Calculated properties

Within a learned potential (on structures that it relaxed and DFT didn't), NaBBr₄ (I4̄2m) (ion: Na, by: vacancy, directions: 1) is found to have a ML-potential V_Na hopping barrier E_mig for the easiest percolating pathway of 0.33 eV.